DFT results

RPBE predicts that Zn3CdSeTe3 in Pmm2, #25 has a volume of 32 Å^3/atom.
DFT (PBEsol) gives AgCo in P3m1, #156 (no spin) a volume of 13 Å^3/atom.